Calculated properties

crystal; functional; remark; result
amorphous Si–Se (29 at.% Si and 71 at.% Se); r2SCAN with HSE06's shift; "a learned potential made the glass; this method failed a lab check: Tauc gap, between like materials"; calculated Tauc gap 2.18 eV
amorphous Ge–Sb–Se (17 at.% Ge, 26 at.% Sb and 57 at.% Se); r2SCAN with HSE06's shift; "a learned potential made the glass; this method failed a lab check: Tauc gap, between like materials"; calculated Tauc gap 1.18 eV
amorphous AsSe (atomic ratio As:Se = 10:90); r2SCAN with HSE06's shift; "a learned potential made the glass; this method failed a lab check: Tauc gap, between like materials"; calculated Tauc gap 1.54 eV
amorphous AlMgHfNbOx (Al:Mg:Hf:Nb = 50:23:22:5); r2SCAN with HSE06's shift; a learned potential made the glass; "calculated Tauc gap 4.92 eV; refractive index at 633 nm 1.819"
amorphous Si–Te (15 at.% Si and 85 at.% Te); r2SCAN+rVV10; a learned potential made the glass; "density 5.162 g/cm³; Young's modulus 18.9 GPa; mean coordination 2.39; mean bond length 2.682 Å; formation energy 0.0753 eV/atom"
amorphous Si–Sb–Se–S (19 at.% Si, 12 at.% Sb, 54 at.% Se and 15 at.% S); r2SCAN+rVV10; a learned potential made the glass; "density 3.679 g/cm³; Young's modulus 13.7 GPa; mean coordination 2.54; mean bond length 2.364 Å; formation energy -0.322 eV/atom"
amorphous In16As7Se77; r2SCAN+rVV10; a learned potential made the glass; "density 4.882 g/cm³; Young's modulus 20.9 GPa; mean coordination 2.80; mean bond length 2.562 Å; formation energy -0.185 eV/atom"
amorphous As–Sb–Se–S (30 at.% As, 20 at.% Sb, 24 at.% Se and 26 at.% S); r2SCAN with HSE06's shift; a learned potential made the glass; refractive index at 1550 nm 2.997